DFT results

[r2SCAN+U] BaZnNiF7 (P21/c): Ni–F nearest-neighbor distance = 1.77 angstrom, Zn–F nearest-neighbor distance = 1.91 angstrom, Ba–F nearest-neighbor distance = 2.62 angstrom
[r2SCAN meta-GGA] Ni4ZnGa3 (P4/mmm): Ni–Ga nearest-neighbor distance = 2.47 angstrom, Ni–Zn nearest-neighbor distance = 2.50 angstrom
[r2SCAN meta-GGA] Ag4InF7 (P-1): In–F nearest-neighbor distance = 2.06 angstrom, Ag–F nearest-neighbor distance = 2.21 angstrom
[r2SCAN meta-GGA] BaMg4Zn2 (Cmmm): closest Zn–Zn contact distance = 2.69 angstrom, Mg–Zn nearest-neighbor distance = 2.84 angstrom, Ba–Zn nearest-neighbor distance = 3.53 angstrom